Computed values

[optB88-vdW//r2SCAN+rVV10] AlN(0001) slab in which three of every four top aluminum atoms carry NH₂ and the fourth carries NH₃, reaction N-H* + HfCpCl3 → N-Hf(C5H5)Cl2* + HCl (HfCpCl3 = trichloro(cyclopentadienyl)hafnium), 1.00 nm² of surface per supercell (remark: not checked against measurements; the adsorbed by-product has given its proton to another atom; the polar slab has an unscreened field): reaction energy from the separated reactants to the adsorbed products = -0.01 eV, energy of desorption of the volatile product = 0.13 eV
[rev-vdW-DF2//r2SCAN+rVV10] Si(111), with one Cl on each top Si atom, etch step (*Si)SiCl3 + *Si-Cl → *Si-*Si + SiCl4(g), where the two that stay were already bonded before the step (SiCl4 leaving, with a neighbour's Cl; once the site has reacted with 2 HCl), 1.15 nm² cell (remark: r2SCAN+rVV10 missed its lab check on desorption; includes the strain of a crowded layer): overall reaction energy to the desorbed products = -0.05 eV
[RPBE//rev-vdW-DF2] oxygen transfer from HCHO* to the Sc/Si-terminated ScSi(010) surface (c < a < b axis convention) to give CH₂* and O* (remark: not checked against measurements; the program warned about an electronic state): energy of reaction with all species adsorbed separately = -0.53 eV
[HSE06 on r2SCAN geometries] amorphous In-Ga-Zn oxide (In:Ga:Zn = 2:1:1), O atom (bonded to 4 In; 3.58 Å from the defect) at an O vacancy (charge +2; the missing O was bonded to 1 In and 2 Ga; nearest metals In at 2.1 Å, Ga at 2.6 Å, Ga at 2.7 Å, Zn at 3.2 Å and In at 3.3 Å) (remark: such values missed their lab check; a learned potential made the glass): C_Q(¹⁷O) = -2.53 MHz
[r2SCAN+rVV10] short-circuited Mo(110)/Hf₀.₅Zr₀.₅O₂(001)/Mo(110) capacitor with a polar Pca2_1 film, 10 cation planes thick, ordered alloy, bcc Mo strained to fit the film, abrupt single-domain model, polarization counted from cubic fluorite, at the interface that the polarization points away from (remark: not checked against measurements): area-normalised count of contacts from film zirconium to electrode molybdenum = 13.9 per nm², minimum distance between Zr in the film and Mo in the electrode = 2.93 Å, average contact length d_avg from zirconium in the film to molybdenum in the electrode = 3.41 Å
[r2SCAN-D4//ωB97X-D3(BJ)] the gas-phase protolysis Rh(CH2CHCH2)3 + CH3OH → Rh(CH2CHCH2)2(CH3O) + CH3CHCH2 (remark: the same calculation in ωB97M-V missed its lab check on activation energies; the saddle lies below the separated products): H(TS) − H(separated reactants) at 298 K on the singlet (S = 0) surface = 26.1 kJ mol⁻¹
[rev-vdW-DF2] H at the coincidence interface of Ir(111) with two sheets of graphene, area per solute 0.83 nm², commensurate at 13:16 surface cells, twist angle of 13.9°, in-plane strains of -0.5% and -0.5% in the graphene (remark: not checked against measurements; an idealized interface, with no sites tried inside the graphene): solute binding energy at the most stable site relative to an interstitial site in bulk Ir, negative if bound = -1.38 eV
[rev-vdW-DF2] α-cristobalite SiO2(101) with 4.9 single silanols per nm², band of the C-C stretch of CH3 bonded to C (mixed with the rock of CH3 bonded to C; bend of CH bonded to two C and Ru; one mode per cell) at the reacting site after the step O-H* + Ru(EtCp)(dmpd) → O-Ru(EtCp)* + Hdmpd (dmpd = 2,4-dimethylpentadienyl), 1.6 nm² cell (remark: not checked against measurements; the product may have lower forms): infrared intensity per cell for polarization perpendicular to the surface = 0.2 km/mol
[HSE06] InGaZnO₄ (space group P2/m), Vac_O–Zn_Ga center, cation-ordered structure, lowest-energy configuration for each charge state (remark: a charge isn't stable at this strain; not checked against measurements): formation energy change ΔE_form at the VBM for defect charge -1 and a +1.5% hydrostatic change in cell volume = 39 meV, strain-induced shift in formation energy under +2% in-plane biaxial strain on (001), q = -1, EF = E_VBM = 34 meV
[r2SCAN+rVV10 on rev-vdW-DF2 geometries] bare Ni(111) substrate, ordered monolayer of the thiol C2H6S (R-SH → RS* + ½ H2, R = ethyl), coverage 3.85 molecules nm⁻², 1 per surface cell (remark: not checked against measurements; uncertain by about 0.2 μB): spin moment change Δms of the FM slab on coating = -0.3 μB per molecule
[LAK on r2SCAN geometries] a-InGaZnO (In:Ga:Zn = 2:2:1), O atom (bonded to 2 Ga and 1 Zn; to 1 In, 2 Ga and 1 Zn without the defect; 3.34 Å from the defect) at interstitial H (charge +1; as a hydroxyl; nearest metals Ga at 2.4 Å, Ga at 2.4 Å, In at 2.9 Å, In at 3.1 Å and Ga at 3.1 Å) (remark: such values missed their lab check; a learned potential made the glass): C_Q(¹⁷O) = 4.26 MHz
[rev-vdW-DF2//r2SCAN+rVV10] SiMe2Cl2 adsorbed on hydroxylated monoclinic ZrO2(-111), with 4.5 bridging OH per nm², associative (non-dissociative) adsorption at 0.75 nm⁻² (remark: not checked against measurements; partly dissociated, with a bond stretched by over 18%; at best metastable, as a reacted form is lower in r2SCAN+rVV10; a bond of the surface opens): ΔE_ads (negative means binding) = -0.64 eV
[scalar-relativistic Hartree-Fock] beryllium–platinum neutral-atom pair in isolation, pair energy minus the sum of the isolated-atom energies, lowest state found (remark: not checked against measurements; lacks spin-orbit coupling, which matters here): energy relative to the separated atoms at R = 1.3 Å = 7.584 eV, energy relative to the separated atoms at R = 1.4 Å = 3.909 eV, energy relative to the separated atoms at R = 1.5 Å = 1.632 eV, energy relative to the separated atoms at R = 1.6 Å = 0.265 eV
[LAK ΔSCF on r2SCAN geometries] a-In-Ga-O (cation ratio In:Ga = 1:5), Ga atom (with a share of the trapped electrons; neighbours O at 1.88, 1.92 and 2.02 Å; nearest metal Ga at 2.48 Å; 2.39 Å from the defect) at interstitial H (charge -1; as a hydroxyl; nearest metals Ga at 2.4 Å, Ga at 2.4 Å, In at 2.5 Å, In at 2.6 Å and Ga at 3.0 Å) (remark: not checked against measurements; a learned potential made the glass; metals trap two of the electrons, and in HSE06 such forms are almost never as stable as charge +1; without the cell's charged background, about 0.2 eV higher per unit of positive charge): core-electron binding energy shift ΔCEBE of Ga 2p from the Ga mean in the defect-free film = -0.55 eV
[PBE0-D3(BJ)//ωB97X-D3(BJ)] gas-phase dissociative ionization e⁻ + BH2(vinyl) → BH2 + C2H3⁺ + 2 e⁻ (remark: not checked against measurements): thermodynamic energy threshold E_thr at 0 K = 13.61 eV
[a collision-limit estimate on PBE0-D3(BJ)] gas-phase reaction Rh(iPr-amd)3 → Rh(iPr-amd)2 + iPr-amd, iPr-amd: N,N'-diisopropylacetamidinato (remark: not checked against measurements): upper limit of log10 k∞ (k∞ in s⁻¹) at 200 °C = -4.9, upper limit of log10 k∞ (k∞ in s⁻¹) at 300 °C = 0.1, upper limit of log10 k∞ (k∞ in s⁻¹) at 400 °C = 3.5